First-principles data

Task: estimate the rev-vdW-DF2 result for the BOC(CH₃)(CHC(CH₃)(O)) surface species on Rh(111).
Answer: shortest bond from adsorbate B to surface Rh 2.04 Å, shortest bond from adsorbate C to surface Rh 2.13 Å, shortest bond from adsorbate O to surface Rh 2.19 Å, B-O bond length within the adsorbate 1.37 Å, longest O-C bond length within the adsorbate 1.46 Å and longest C-C bond length within the adsorbate 1.51 Å

Q: What does rev-vdW-DF2 give for B2 on the Al/Rh-terminated (110) surface of RhAl?
A: The shortest bond from adsorbate B to surface Rh is 1.97 Å, the shortest bond from adsorbate B to surface Al is 2.24 Å and the B-B bond length within the adsorbate is 1.60 Å.